First-principles data

According to r²SCAN+rVV10, NaZn3AlSe5 in P212121 has a mass per unit volume of 4.72 g/cm3, an energy relative to competing phases of 39 meV/atom and a cohesive energy E_c of 3.29 eV per atom.